Mo (bcc) sigma-5 (210)[001] symmetric tilt boundary containing Re, most stable site, one solute atom per 0.89 nm²
functional: r²SCAN
shortest Re-Mo distance from the solute: 2.59 Å
Bader charge of the Re solute: -0.84 e
Voronoi polyhedral volume of the Re solute atom: 15.5 Å^3